Computed values

Al₂Ni₃Ba [P6/mmm, #191]
functional: DFT (r2SCAN)
computed band gap: 0.00 eV

RbK2OF [P21/m]
functional: hybrid DFT (HSE06)
computed band gap: 2.61 eV

Gd₂Cs₂TeS₃ [P3m1, #156]
functional: hybrid DFT (HSE06)
computed band gap: 1.67 eV

RhPd₃Na₃O₈ [C2/m, #12]
functional: DFT (r2SCAN)
computed band gap: 0.00 eV